DFT results

monoclinic KBe2F5 (No. 5), -0.5% [001] uniaxial strain
functional: hybrid DFT (HSE06)
calculated minimum direct energy gap: 9.500 eV
elastic strain energy: 0.120 meV atom⁻¹
uniaxial stress (tension positive): -0.122 GPa

Fe3PtNi4 (C2/m)
functional: TM
magnetization M: 1.4 μ_B/atom

tetragonal MoMn2Al5 (No. 139), -1.5% [100] uniaxial strain
functional: SCAN+rVV10
magnetization M: 0.6 μ_B/atom

tetragonal PbBiSe2F (No. 129)
functional: SevenNet-l3i5 (machine-learned potential)
formation energy from the elements: -1.0 eV atom⁻¹